Calculated properties

According to r²SCAN, P42/nmc tetragonal Hf$_{0.5}$Zr$_{0.5}$O$_{2}$ containing 12.5% cerium on the metal sites (on a (111) polar-phase template at +2% epitaxial strain, in its own energetically favored orientation, one Hf$_{14}$Zr$_{14}$Ce$_{4}$O$_{64}$ quasirandom configuration) (remark: not checked against measurements; the tetragonal cell is distorted, and is tetragonal only on average) has a shortest edge of the pseudocubic cell of 5.150 Å, a middle edge of the pseudocubic cell of 5.170 Å and a longest edge of the pseudocubic cell of 5.278 Å.

At the HSE06 level, P42/nmc-phase Hf$_{0.5}$Zr$_{0.5}$O$_{2}$ with 6.25% Gd and 6.25% Ga cation substitution, compensated by vacancies on 3.12% of the O sites (fully relaxed Hf$_{14}$Zr$_{14}$Gd$_{2}$Ga$_{2}$O$_{62}$ supercell, one special quasi-random structure) (remark: not checked against measurements) shows a shortest edge of the pseudocubic cell of 5.084 Å, a middle edge of the pseudocubic cell of 5.124 Å and a longest edge of the pseudocubic cell of 5.125 Å.

According to LDA, Be-doped antipolar orthorhombic Pbca ZrO$_{2}$ with 6.25% Be on the cation sites and 3.12% charge-compensating O vacancies on the O sites (fully relaxed Zr$_{30}$Be$_{2}$O$_{62}$ supercell, one special quasi-random structure) (remark: not checked against measurements) has a shortest edge of the pseudocubic cell of 5.004 Å, a middle edge of the pseudocubic cell of 5.051 Å and a longest edge of the pseudocubic cell of 5.175 Å.

At the GGA-PBEsol level, m-phase Hf$_{0.5}$Zr$_{0.5}$O$_{2}$ (P21/c) with a germanium content of 9.38% of all cations (fully relaxed Zr$_{15}$Hf$_{14}$Ge$_{3}$O$_{64}$ supercell, one special quasi-random structure) (remark: not checked against measurements) shows a shortest edge of the pseudocubic cell of 5.089 Å, a middle edge of the pseudocubic cell of 5.121 Å and a longest edge of the pseudocubic cell of 5.332 Å.

According to GGA-PBEsol, HfO$_{2}$ in the orthorhombic Pbcn structure with 3.12% Ba on the cation sublattice and 1.56% charge-compensating vacancies on the O sublattice (on a (001) polar-phase template at -1% epitaxial strain, in its own energetically favored orientation, one Hf$_{31}$BaO$_{63}$ quasirandom configuration) (remark: not checked against measurements) has a shortest edge of the pseudocubic cell of 4.970 Å, a middle edge of the pseudocubic cell of 5.196 Å and a longest edge of the pseudocubic cell of 5.666 Å.

At the GGA-PBEsol level, P42/nmc tetragonal HfO$_{2}$ containing 6.25% titanium on the metal sites (on a (111) polar-phase template at +2% epitaxial strain, in its own energetically favored orientation, one Hf$_{30}$Ti$_{2}$O$_{64}$ quasirandom configuration) (remark: not checked against measurements; the tetragonal cell is distorted, and is tetragonal only on average) shows a shortest edge of the pseudocubic cell of 5.058 Å, a middle edge of the pseudocubic cell of 5.067 Å and a longest edge of the pseudocubic cell of 5.188 Å.

At the LDA level, P21/c Hf$_{0.5}$Zr$_{0.5}$O$_{2}$ (on a (111) polar-phase template at 0% epitaxial strain, in its own energetically favored orientation, one Hf$_{16}$Zr$_{16}$O$_{64}$ quasirandom configuration) (remark: not checked against measurements; the monoclinic phase is strongly distorted) shows a shortest edge of the pseudocubic cell of 5.030 Å, a middle edge of the pseudocubic cell of 5.137 Å and a longest edge of the pseudocubic cell of 5.339 Å.

According to GGA-PBEsol, polar orthorhombic ZrO$_{2}$ (space group 29) with cation-site Sc at 6.25% and compensating O vacancies on 1.56% of the O sublattice (on a (001) polar-phase template at -1% epitaxial strain, in its own energetically favored orientation, one Zr$_{30}$Sc$_{2}$O$_{63}$ quasirandom configuration) (remark: not checked against measurements) has a shortest edge of the pseudocubic cell of 4.999 Å, a middle edge of the pseudocubic cell of 5.115 Å and a longest edge of the pseudocubic cell of 5.194 Å.

According to r²SCAN, Al/Nb co-doped tetragonal HfO$_{2}$ (P42/nmc) with 6.25% Al and 6.25% Nb on the cation sites (on a (001) polar-phase template at -2% epitaxial strain, in its own energetically favored orientation, one Hf$_{28}$Al$_{2}$Nb$_{2}$O$_{64}$ quasirandom configuration) (remark: not checked against measurements; the tetragonal cell is distorted, and is tetragonal only on average) has a shortest edge of the pseudocubic cell of 4.891 Å, a middle edge of the pseudocubic cell of 5.152 Å and a longest edge of the pseudocubic cell of 5.285 Å.

According to r2SCAN+rVV10, m-phase Hf$_{0.5}$Zr$_{0.5}$O$_{2}$ (P21/c) with a tin content of 6.25% of all cations (on a (001) polar-phase template at +2% epitaxial strain, in its own energetically favored orientation, one Hf$_{15}$Zr$_{15}$Sn$_{2}$O$_{64}$ quasirandom configuration) (remark: not checked against measurements) has a shortest edge of the pseudocubic cell of 5.130 Å, a middle edge of the pseudocubic cell of 5.137 Å and a longest edge of the pseudocubic cell of 5.360 Å.

According to r2SCAN+rVV10, tetragonal (P42/nmc) ZrO2 with Gd on 12.5% of the cation sites and compensating vacancies on 3.12% of the O sites (clamped to the polar phase's (111) plane at 0% biaxial strain, in its own lowest orientation, one quasi-random Zr28Gd4O62 cell) (remark: not checked against measurements; the tetragonal cell is distorted, and is tetragonal only on average) has a shortest edge of the pseudocubic cell of 5.158 Å, a middle edge of the pseudocubic cell of 5.164 Å and a longest edge of the pseudocubic cell of 5.166 Å.

At the LDA level, antipolar orthorhombic (Pbca) HfO2 with Sc on 18.8% of the cation sites and compensating vacancies on 4.69% of the O sites (stress-free, one quasi-random Hf26Sc6O61 cell) (remark: not checked against measurements) shows a shortest edge of the pseudocubic cell of 4.968 Å, a middle edge of the pseudocubic cell of 5.014 Å and a longest edge of the pseudocubic cell of 5.121 Å.

At the GGA-PBEsol level, polar orthorhombic Hf$_{0.5}$Zr$_{0.5}$O$_{2}$ (space group 29) with cation-site Ga at 6.25% and compensating O vacancies on 1.56% of the O sublattice (on a (001) polar-phase template at -3% epitaxial strain, in its own energetically favored orientation, one Hf$_{15}$Zr$_{15}$Ga$_{2}$O$_{63}$ quasirandom configuration) (remark: not checked against measurements) shows a shortest edge of the pseudocubic cell of 4.872 Å, a middle edge of the pseudocubic cell of 5.078 Å and a longest edge of the pseudocubic cell of 5.294 Å.

According to GGA-PBEsol, (Al,Nb)-codoped HfO$_{2}$ in the non-polar Pbcn phase, with Al on 6.25% and Nb on 6.25% of cation sites (fully relaxed Hf$_{28}$Al$_{2}$Nb$_{2}$O$_{64}$ supercell, one special quasi-random structure) (remark: not checked against measurements) has a shortest edge of the pseudocubic cell of 4.871 Å, a middle edge of the pseudocubic cell of 5.157 Å and a longest edge of the pseudocubic cell of 5.674 Å.

According to r²SCAN, (Y,Ta)-codoped HfO$_{2}$ in the non-polar Pbcn phase, with Y on 3.12% and Ta on 3.12% of cation sites (fully relaxed Hf$_{30}$YTaO$_{64}$ supercell, one special quasi-random structure) (remark: not checked against measurements) has a shortest edge of the pseudocubic cell of 4.912 Å, a middle edge of the pseudocubic cell of 5.227 Å and a longest edge of the pseudocubic cell of 5.742 Å.

According to LDA, tetragonal (P42/nmc) ZrO2 with La on 6.25% of the cation sites and compensating vacancies on 1.56% of the O sites (clamped to the polar phase's (111) plane at +1% biaxial strain, in its own lowest orientation, one quasi-random Zr30La2O63 cell) (remark: not checked against measurements) has a shortest edge of the pseudocubic cell of 5.088 Å, a middle edge of the pseudocubic cell of 5.088 Å and a longest edge of the pseudocubic cell of 5.172 Å.

At the HSE06 level, P42/nmc tetragonal ZrO$_{2}$ containing 12.5% tellurium on the metal sites (fully relaxed Zr$_{28}$Te$_{4}$O$_{64}$ supercell, one special quasi-random structure) (remark: not checked against measurements; the tetragonal cell is distorted, and is tetragonal only on average) shows a shortest edge of the pseudocubic cell of 5.150 Å, a middle edge of the pseudocubic cell of 5.153 Å and a longest edge of the pseudocubic cell of 5.292 Å.

According to r²SCAN, antipolar orthorhombic ZrO$_{2}$ (Pbca) with 3.12 cat.% Al, 3.12 cat.% Ga and charge-compensating oxygen vacancies (1.56% of O sites) (fully relaxed Zr$_{30}$AlGaO$_{63}$ supercell, one special quasi-random structure) (remark: not checked against measurements) has a shortest edge of the pseudocubic cell of 5.035 Å, a middle edge of the pseudocubic cell of 5.093 Å and a longest edge of the pseudocubic cell of 5.244 Å.

At the HSE06 level, the P21/c monoclinic phase of ZrO$_{2}$ with Cr dopants at 6.25% of cation sites and charge-neutralizing O vacancies at 1.56% of sites (fully relaxed Zr$_{30}$Cr$_{2}$O$_{63}$ supercell, one special quasi-random structure) (remark: not checked against measurements) shows a shortest edge of the pseudocubic cell of 5.142 Å, a middle edge of the pseudocubic cell of 5.166 Å and a longest edge of the pseudocubic cell of 5.327 Å.

According to r2SCAN+rVV10, tetragonal (P42/nmc) Hf0.5Zr0.5O2 with Ge on 6.25% of the cation sites and Ti on 6.25% of the cation sites (stress-free, one quasi-random Hf14Zr14Ge2Ti2O64 cell) (remark: not checked against measurements) has a shortest edge of the pseudocubic cell of 5.033 Å, a middle edge of the pseudocubic cell of 5.041 Å and a longest edge of the pseudocubic cell of 5.217 Å.

According to r2SCAN+rVV10, In/Nb co-doped tetragonal HfO$_{2}$ (P42/nmc) with 12.5% In and 12.5% Nb on the cation sites (fully relaxed Hf$_{24}$In$_{4}$Nb$_{4}$O$_{64}$ supercell, one special quasi-random structure) (remark: not checked against measurements; the tetragonal cell is distorted, and is tetragonal only on average) has a shortest edge of the pseudocubic cell of 5.055 Å, a middle edge of the pseudocubic cell of 5.071 Å and a longest edge of the pseudocubic cell of 5.221 Å.

According to LDA, antipolar orthorhombic (Pbca) Hf0.5Zr0.5O2 with Ga on 12.5% of the cation sites and Nb on 12.5% of the cation sites (stress-free, one quasi-random Hf12Zr12Ga4Nb4O64 cell) (remark: not checked against measurements) has a shortest edge of the pseudocubic cell of 4.917 Å, a middle edge of the pseudocubic cell of 4.977 Å and a longest edge of the pseudocubic cell of 5.145 Å.

According to GGA-PBEsol, the P21/c monoclinic phase of HfO$_{2}$ with Be dopants at 3.12% of cation sites and charge-neutralizing O vacancies at 1.56% of sites (on a (001) polar-phase template at -2% epitaxial strain, in its own energetically favored orientation, one Hf$_{31}$BeO$_{63}$ quasirandom configuration) (remark: not checked against measurements) has a shortest edge of the pseudocubic cell of 4.932 Å, a middle edge of the pseudocubic cell of 5.125 Å and a longest edge of the pseudocubic cell of 5.335 Å.

At the LDA level, In-doped tetragonal (P42/nmc) ZrO$_{2}$ with In on 6.25% of cation sites and compensating vacancies on 1.56% of O sites (on a (001) polar-phase template at -2% epitaxial strain, in its own energetically favored orientation, one Zr$_{30}$In$_{2}$O$_{63}$ quasirandom configuration) (remark: not checked against measurements) shows a shortest edge of the pseudocubic cell of 4.924 Å, a middle edge of the pseudocubic cell of 5.071 Å and a longest edge of the pseudocubic cell of 5.108 Å.